Calculated properties

With the study of doping limits (r2SCAN, against HSE06's band edges), we obtain for orthorhombic LaAsTe (#62) an n-type doping limit below the CBM of -0.71 eV and a p-type doping limit above the VBM of -0.37 eV.